First-principles data

At the LDA level, GeAs2Te4 in No. 166 shows an average volume per atom of 26 Å^3/atom.

According to MACE-MPA-0 (machine-learned potential), MgCuZn2Se4 in No. 121 has an average volume per atom of 24 Å^3/atom.